DFT results

Q: What does rev-vdW-DF2 give for the band of the skeletal bend at CH bonded to two C and Ru (mixed with the bend of CH bonded to two C and Ru; skeletal bend at Ru bonded to five C and two O; the higher in wavenumber of 2 such; one mode per cell) at the reacting site before the step O-Ru(C5H5)* + H2O + H2O → O-Ru(OH)* + CpH + H2O (earlier: RuCp2 binds at O-H and loses Cp as CpH) on SiO2(101) (α-cristobalite, 4.9 single silanols/nm²) (1.6 nm² cell) (remark: not checked against measurements)?
A: The absolute IR intensity A per cell (E-field perpendicular to the surface) is 1.3 km/mol.

Task: estimate the DFT (PBEsol) result for the band of the N-H stretch of hydrogen-bonded NH bonded to two Si (one mode per cell) at the reacting site after the step N-H* + HfBr4 → N-HfBr3* + HBr on β-Si3N4(0001) with 6.0 NH2 and 6.0 NH per nm² (1.5 nm² cell) (remark: not checked against measurements; the product may have lower forms; rough, from few k-points).
Answer: I_IR per cell (in-plane, x + y) 1700 km/mol

Q: What does DFT (PBEsol) give for the band of the skeletal bend at CH bonded to two C (the higher in wavenumber of 2 such; one mode per cell) at the reacting site after the step Si-H* + CoCp2 → Si-C5H5* + CoH(C5H5) on H/Si(100)-(2×1) at 1 ML coverage (one H on each dimerized Si) (1.2 nm² cell) (remark: not checked against measurements; the product may have lower forms; rough, from few k-points)?
A: The I_IR per cell (in-plane, x + y) is 0.9 km/mol.